crystal	space group	system	theory	result
Na<sub>2</sub>AuIn	#216	-	DFT-r2SCAN	least plasma energy over polarisations 6.03 eV; share of sunlight that a flat surface absorbs 31 %; plasmonic quality −ε1/ε2 at 633 nm 1.94; reflectance at 633 nm 77 %; transmittance of daylight through a film 10 nm thick 61 %
half-Heusler TiPtGe	#216	temperature: 300	Boltzmann equation in PET-OMAD (on a structure that the potential relaxed and DFT didn't)	mean lattice thermal conductivity at 300 K by the Boltzmann equation in a learned potential 21.90 W/(m K); lattice thermal conductivity in its best direction at 300 K by the Boltzmann equation in a learned potential 21.90 W/(m K); lattice thermal conductivity in its worst direction at 300 K by the Boltzmann equation in a learned potential 21.9 W/(m K); ratio of the best direction's lattice thermal conductivity to the worst's at 300 K by the Boltzmann equation in a learned potential 1.00; mean lattice thermal conductivity with one isotope of each element at 300 K by the Boltzmann equation in a learned potential 22.50 W/(m K); mean width of the phonons, as a share of their frequency, at 300 K by the Boltzmann equation in a learned potential 0.5 %